Computed values

Compound  Theory  ΔE_graft [eV per site]
Si(111) terminated with 2/3 Br and 1/3 H under −1.7% strain  DFT-PBEsol  -0.464